Computed values

SrCaSi (space group F-43m) was studied in HSE06, where its computed Eg (direct) equals 0.915 eV, its hole effective mass (harmonic mean over directions) equals 0.594 mₑ, its polycrystalline shear modulus in the Voigt-Reuss-Hill approximation equals 22.17 GPa, its Young's modulus E in the Hill approximation equals 54.78 GPa, its C11 equals 79.98 GPa and its C12 equals 11.79 GPa.

IrCu3 (space group Pm-3m) was studied in r²SCAN (remark: doubtful), where its average DOS within approximately ±0.2 eV of the Fermi level equals 0.691 states/eV per atom.

Cd4TeS3 (space group P-43m, no. 215) was studied in HSE06, where its computed energy band gap equals 1.6 eV.

Within PBEsol, InHf3N (space group Cmcm, no. 63) is found to have an average volume per atom of 17 A^3/atom.

Within mBEEF, CdRb3H5 (space group I4/mcm, no. 140) is found to have an average electron effective mass of 0.62 mₑ.

TaBa2ScO6 (space group Amm2, no. 38) was studied in LDA (remark: doubtful), where its formation energy equals -3.5 eV atom⁻¹.

ZrSrSeO6 (space group P312, no. 149) (on the lattice of SrZrTeO6) was studied in GW (G0W0 from PBEsol), where its computed energy band gap equals 3.6 eV.

SrRuCoAs2 (space group I-4m2) was studied in HSE12+SOC, where its computed energy band gap equals 0.0 eV.

Cu2GaAlSeS3 (space group P1) was studied in PET-OMat-S (machine-learned potential), where its polycrystalline shear modulus in the Voigt-Reuss-Hill approximation equals 33.43 GPa, its Young's modulus E in the Hill approximation equals 87.15 GPa, its highest Gamma-point phonon wavenumber of the calculated cell equals 413.8 cm-1, its excess enthalpy over a mechanical mixture of I-4 Cu2GaAlSe4 and I-4 Cu2GaAlS4 equals 4.738 meV atom⁻¹, its Poisson's ratio νH in the Hill approximation equals 0.303 and its vL (polycrystal) equals 5.310 km/s.

NbSiSb (space group P4/nmm, no. 129) was studied in r²SCAN (remark: without LO-TO splitting), where its highest phonon wavenumber at q = 0 (without LO–TO splitting) equals 379 cm-1.

RuTiK2F6 (space group Fm-3m, no. 225) was studied in OFR2 (remark: doubtful), where its average volume per atom equals 15 A^3/atom.

HgRa2SeO6 (space group Fm-3m, no. 225) was studied in PBEsol, where its formation energy equals -1.5 eV atom⁻¹.

Co5IrTa2 (space group Amm2, no. 38) was studied in rMS-RPBEl, where its average volume per atom equals 12 A^3/atom.

Within BLYP, Mo2TaSiC4 (space group P3m1, no. 156) (remark: doubtful: it includes the strain energy of another functional's geometry) is found to have a formation energy of 0.0 eV atom⁻¹.

indium(III) phosphate (space group I-4, no. 82) was studied in r²SCAN, where its lowest ω_opt(Γ) (< 0 if imaginary) equals 100.6 cm-1.

Zn2LaGe2 (space group C2/m, no. 12) was studied in r²SCAN, where its average volume per atom equals 20 A^3/atom.

Within BEEF-vdW, TiVTaS6 (space group P3m1) (on the lattice of TiSnTaS6) (remark: doubtful: it relaxed to a cell whose proportions differ from the given one's by over 8%) is found to have a computed energy band gap of 0.0 eV.

PbGa2Te4 (space group C2/m, no. 12) was studied in PBEsol, where its average DOS within approximately ±0.2 eV of the Fermi level equals 0.224 states/eV per atom, its polycrystalline shear modulus in the Voigt-Reuss-Hill approximation equals 12.21 GPa, its Young's modulus E in the Hill approximation equals 30.80 GPa, its Poisson's ratio νH in the Hill approximation equals 0.262, its vL (polycrystal) equals 2.446 km/s and its shear sound speed (polycrystalline) equals 1.390 km/s.

CdCu (space group Pnma, no. 62) was studied in HSE06, where its lowest ω_opt(Γ) (< 0 if imaginary) equals 51.27 cm-1.

Within PET-OMat-S (machine-learned potential), AgCo2Ru (space group P3m1, no. 156) is found to have a bulk modulus of 168 GPa.

Pb2CaF6 (space group Immm, no. 71) (on the lattice of SrPb2F6) was studied in N12, where its average high-frequency dielectric constant equals 2.791 and its directionally averaged long-wavelength refractive index equals 1.671.

Within LDA, WNbO4 (space group P-421m, no. 113) is found to have an average DOS within approximately ±0.4 eV of the Fermi level of 0.387 states/eV per atom.

Within optB86b-vdW, In2La4CaSrN2 (space group I4/mmm, no. 139) (+3.6% uniaxial strain along [110]) is found to have an average DOS within approximately ±0.2 eV of the Fermi level of 0.511 states/eV per atom, a ΔE vs. the undeformed cell of 10.50 meV atom⁻¹ and a tension-positive uniaxial stress of 3.521 GPa.

Mg4Zn2GeO8 (space group I4/mmm) was studied in r²SCAN, where its total (electronic + ionic) dielectric constant equals 11.

Within PBEsol, FeAlSr6O2 (space group Fm-3m, no. 225) is found to have a spin polarisation near the Fermi level of -44.75 %, a polycrystalline shear modulus in the Voigt-Reuss-Hill approximation of 24.85 GPa, a Young's modulus E in the Hill approximation of 61.93 GPa, a highest Gamma-point phonon wavenumber of the calculated cell of 300.5 cm-1, a Poisson's ratio νH in the Hill approximation of 0.246 and a vL (polycrystal) of 4.263 km/s.

In2ZnLaCd (space group I4mm, no. 107) was studied in r2SCAN+rVV10, where its average DOS within approximately ±0.2 eV of the Fermi level equals 0.248 states/eV per atom.

Within PBEsol, RbMgBi (space group P4/nmm) is found to have a lowest ω_opt(Γ) (< 0 if imaginary) of 52.04 cm-1, a κl,avg (300 K) of 2.430 W m-1 K-1, an in-plane (⊥ c) lattice thermal conductivity at room temperature of 3.175 W m-1 K-1, a lattice thermal conductivity parallel to c (300 K) of 0.940 W m-1 K-1 and an isotropic average of the lattice thermal conductivity tensor at room temperature in the absence of isotopic disorder of 2.493 W m-1 K-1.

Within r²SCAN, ZrRb2Cl2Br4 (space group C2/m, no. 12) (-1% uniaxial strain along [010]) (remark: without LO-TO splitting) is found to have a highest phonon wavenumber at q = 0 (without LO–TO splitting) of 303 cm-1.

Within vdW-DF-cx, MnNaSe2 (space group I-4m2, no. 119) (remark: doubtful: it includes the strain energy of another functional's geometry) is found to have a formation energy of -0.5 eV atom⁻¹.

CuZnBa4O6 (space group C2/m, no. 12) was studied in r²SCAN (remark: doubtful: two programs disagree under PBEsol), where its mean NN distance equals 2.187 Å.

Within PBEsol, InGaTe2 (space group P4/mmm) (at 6 GPa) is found to have a 300 K lattice-scattering resistivity in the basal plane of 15.07 μΩ-cm, a phonon contribution to the c-axis resistivity at room temperature of 13.62 μΩ-cm, an electron-phonon coupling constant λ of 0.562 and a mean free path of electrons at room temperature of 9.719 nm.

Rb2ThSnS4 (space group P2/m) was studied in r²SCAN, where its formation energy equals -1.6 eV atom⁻¹.